Compound  Space group  Theory  Heat of formation [eV/atom]
ordered Mg0.5Zn0.5Se  P3m1, #156  PET-MAD-S 1.6 (machine-learned potential)  -1.15